Simulation summary

Calculations on L10 NiPd with r²SCAN yield a mass density of 10.63 g/cc, a decomposition energy ΔEd (compound minus competing phases) of 50 meV per atom, an energy of cohesion of 4.34 eV per atom and a DOS at the Fermi level of 1.29 per eV per atom. With r²SCAN, we obtain for Pd4ZnAl3 (#123) a mass density of 8.40 g/cc, a decomposition energy ΔEd (compound minus competing phases) of 19 meV per atom, an energy of cohesion of 4.41 eV per atom and a DOS at the Fermi level of 0.32 per eV per atom. With r²SCAN, we obtain for plutonium trioxide (PuO3) (#15) a mass density of 7.24 g/cc, a decomposition energy ΔEd (compound minus competing phases) of 103 meV per atom and an energy of cohesion of 5.53 eV per atom. With r²SCAN, we obtain for SrCdOS (#186) a mass density of 4.77 g/cc, a decomposition energy ΔEd (compound minus competing phases) of -18 meV per atom and an energy of cohesion of 4.08 eV per atom. Calculations on Ta4C3SCl (P3m1) with r²SCAN yield a mass density of 10.97 g/cc, an energy of cohesion of 7.41 eV per atom and a DOS at the Fermi level of 0.345 per eV per atom. With r²SCAN, we obtain for LiCuIn2Te4 (I-4) a mass density of 5.31 g/cc, a decomposition energy ΔEd (compound minus competing phases) of 6 meV per atom and an energy of cohesion of 2.99 eV per atom. Calculations on Cu2Hg2AsI3 (#115) with r²SCAN yield a mass density of 6.60 g/cc, a decomposition energy ΔEd (compound minus competing phases) of 82 meV per atom and an energy of cohesion of 2.06 eV per atom. Calculations on Rb7Th2Se9 (P2/m) with r²SCAN yield a mass density of 4.41 g/cc, a decomposition energy ΔEd (compound minus competing phases) of 30 meV per atom and an energy of cohesion of 3.78 eV per atom. With r²SCAN, we obtain for Pr2ZnGe4 (#62) a mass density of 6.90 g/cc, a decomposition energy ΔEd (compound minus competing phases) of 14 meV per atom and a DOS at the Fermi level of 0.25 per eV per atom. With r2SCAN+U, we obtain for Ni2(AsO4)Cl (#141) a mass density of 4.50 g/cc and a decomposition energy ΔEd (compound minus competing phases) of 96 meV per atom. With r2SCAN+rVV10, we obtain for defect chalcopyrite mercury thiogallate (#82) a mass density of 4.96 g/cc, a decomposition energy ΔEd (compound minus competing phases) of -26 meV per atom and an energy of cohesion of 3.41 eV per atom. When it is measured, the density is 5 g/cm³ (defect chalcopyrite). Calculations on Co4Nb2O9 (P-3c1) with r2SCAN+U yield a mass density of 5.73 g/cc and a decomposition energy ΔEd (compound minus competing phases) of 1 meV per atom. With r²SCAN, we obtain for monoclinic bismuth titanate a mass density of 7.94 g/cc, a decomposition energy ΔEd (compound minus competing phases) of -17 meV per atom and an energy of cohesion of 5.30 eV per atom. When Bi4Ti3O12 (phase not stated) is measured, the density is 8.04 g/cm³. With r²SCAN, we obtain for LiScTiB6 (#183) a mass density of 3.29 g/cc, a decomposition energy ΔEd (compound minus competing phases) of 104 meV per atom, an energy of cohesion of 5.93 eV per atom and a DOS at the Fermi level of 0.28 per eV per atom. Calculations on ordered In0.5Ga1.5O3 (#148) with r²SCAN yield a mass density of 6.72 g/cc, a decomposition energy ΔEd (compound minus competing phases) of 47 meV per atom and an energy of cohesion of 4.78 eV per atom. Calculations on BiGeO4 (#13) with r2SCAN+rVV10 yield a mass density of 8.14 g/cc, a decomposition energy ΔEd (compound minus competing phases) of 106 meV per atom, an energy of cohesion of 4.41 eV per atom and a DOS at the Fermi level of 0.22 per eV per atom.